Computed values

PBEsol on HSE06 geometries run on cubic yttrium oxide, Ca_Y, charge 0, spin 1/2, on the Y site with 6 O at a mean 2.28 Å, about C1 symmetry, nucleus: Y with 6 O at 2.22 to 2.31 Å, 2.3 Å from the atom with the most spin (remark: a lower, rearranged state exists; the isotropic part lacks core polarization) finished: ⁸⁹Y isotropic hyperfine coupling constant = 5.58 MHz, anisotropic ⁸⁹Y hyperfine parameter b (A∥ = a + 2b) = -0.42 MHz